Q: What does PBEsol give for MgMoF6 in P-31c (-1.6% biaxial strain in the (0001) plane)?
A: The volume is 12.7 Å³/atom.